Simulation summary

Crystal  System  Method  Sc-Br distance (bond that the reaction breaks) [Å]  Sc-Br Mayer bond order (bond that the reaction breaks)  Al-Cl distance (bond that the reaction breaks) [Å]  Al-Cl Mayer bond order (bond that the reaction breaks)  Sc-Cl distance (bond that the reaction forms) [Å]  Sc-Cl Mayer bond order (bond that the reaction forms)
intermediate minimum on the potential energy surface for the gas-phase ligand exchange ScBr3 + Al(CH3)2Cl → ScBr2Cl + Al(CH3)2Br  S = 0, new bonds formed and old bonds not yet broken  ωB97X-D3(BJ)  2.56  0.70  2.32  0.56  2.42  0.67